First-principles data

r2SCAN+rVV10 gives a 2D sheet of Tl<sub>2</sub>O (thallium(I) oxide) (R-3m) (1 ML) a cleavage energy of 0.37 J/m^2. DFT (LDA) gives a 2D sheet of CuSnO<sub>2</sub> (P4mm) (3-layer stack) a cleavage energy of 0.52 J/m^2. PET-MAD-S 1.6+D3(BJ) (machine-learned potential) predicts that a sheet of InSe (R3m) (2 layers) has a cleavage energy of 0.30 J/m^2. PBE+D3(BJ) gives a sheet of Bi4Sb2Te9 (C2/m) (1 layer) a cleavage energy of 0.44 J/m^2. PBE+D3(BJ) predicts that a 2D sheet of Hf<sub>3</sub>SSe<sub>3</sub>Te<sub>2</sub> (Cm) (2-layer stack) has a cleavage energy of 0.45 J/m^2. PBE+D3(BJ) gives a sheet of Hf2Sn2Se3S5 (Cm) (1 layer) a cleavage energy of 0.36 J/m^2. PET-OMat-S+D3(BJ) (machine-learned potential) gives a 2D sheet of WSSe (P-3m1) (1 ML) a cleavage energy of 0.55 J/m^2. PBE+D3(BJ) gives a sheet of NbSe2 (P63/mmc) (2 layers) (remark: doubtful) a cleavage energy of 0.66 J/m^2. MACE-MPA-0+D3(BJ) (machine-learned potential) gives a sheet of β-PbO (Pbcm) (3 layers) a cleavage energy of 0.48 J/m^2. PBE+D3(BJ) predicts that a 2D sheet of Ta<sub>2</sub>PdS<sub>6</sub> (C2/m) (2-layer stack) has a cleavage energy of 0.54 J/m^2. MACE-MPA-0+D3(BJ) (machine-learned potential) predicts that a sheet of 3R-MoS2 (R3m) (4 layers) has a cleavage energy of 0.63 J/m^2. PBE+D3(BJ) predicts that a 2D sheet of Sb<sub>2</sub>SeTe<sub>2</sub> (R3m) (2-layer stack) has a cleavage energy of 0.51 J/m^2. rev-vdW-DF2 predicts that a 2D sheet of CoO<sub>8</sub>I<sub>2</sub> (R-3) (1 ML) has a cleavage energy of 0.23 J/m^2. PBE+D3(BJ) gives a 2D sheet of Janus SnSSe (5-layer stack) a cleavage energy of 0.37 J/m^2. SevenNet-l3i5+D3(BJ) (machine-learned potential) predicts that a 2D sheet of SnPtS<sub>2</sub>SeTe (Pm) (2-layer stack) has a cleavage energy of 0.45 J/m^2. LDA+U gives a 2D sheet of ZrTiN<sub>2</sub>Cl<sub>2</sub> (P2/m) (1 ML) (remark: doubtful: it includes the strain energy of another functional's geometry) a cleavage energy of 0.13 J/m^2. DFT (LDA) predicts that a 2D sheet of TaSnS<sub>4</sub> (P2/m) (2-layer stack) has a cleavage energy of 0.23 J/m^2. PBE+D3(BJ) predicts that a sheet of NbSeSBr2 (C2/m) (1 layer) has a cleavage energy of 0.29 J/m^2. PET-MAD-S 1.6 (machine-learned potential) gives a 2D sheet of SnGeSb<sub>4</sub>Se<sub>8</sub> (C2/m) (2-layer stack) (remark: doubtful: it includes the strain energy of another functional's geometry) a cleavage energy of 0.08 J/m^2. PBE+D3(BJ) gives a 2D sheet of 6R-tantalum diselenide (2-layer stack) a cleavage energy of 0.67 J/m^2. r2SCAN+D4 gives a 2D sheet of Sb<sub>2</sub>Se<sub>3</sub> (antimony selenide) (Pnma) (2-layer stack) a cleavage energy of 0.37 J/m^2. DFT (LDA) predicts that a 2D sheet of α-tin monoxide (3-layer stack) has a cleavage energy of 0.49 J/m^2. rev-vdW-DF2 gives a 2D sheet of Zn<sub>3</sub>SiSe (P3m1) (2-layer stack) a cleavage energy of 0.38 J/m^2. r2SCAN+D3(BJ) predicts that a 2D sheet of HfSSe (P2<sub>1</sub>/m) (3-layer stack) has a cleavage energy of 0.34 J/m^2. PBE+D3(BJ) predicts that a sheet of In2SeS (P3m1) (1 layer) has a cleavage energy of 0.30 J/m^2. DFT (LDA) predicts that a sheet of Sb2STe2 (R3m) (2 layers) (remark: doubtful: it includes the strain energy of another functional's geometry) has a cleavage energy of 0.42 J/m^2. vdW-DF-C09 gives a 2D sheet of Ag<sub>4</sub>BrClI<sub>2</sub> (I4mm) (2-layer stack) a cleavage energy of 0.38 J/m^2. PBE+D3(BJ) predicts that a sheet of Fe2SSe (P4mm) (5 layers) (remark: doubtful) has a cleavage energy of 0.54 J/m^2. DFT (LDA) predicts that a 2D sheet of NbOSe (P6<sub>3</sub>mc) (2-layer stack) has a cleavage energy of 0.15 J/m^2. PBE+D3(BJ) predicts that a sheet of ZrTi2SnS8 (Pm) (1 layer) has a cleavage energy of 0.41 J/m^2. PBE+D3(BJ) predicts that a 2D sheet of Mo<sub>2</sub>S<sub>3</sub>Te (Cm) (1 ML) has a cleavage energy of 0.54 J/m^2. DFT (LDA) gives a sheet of WMoS4 (Pmmn) (1 layer) a cleavage energy of 0.29 J/m^2.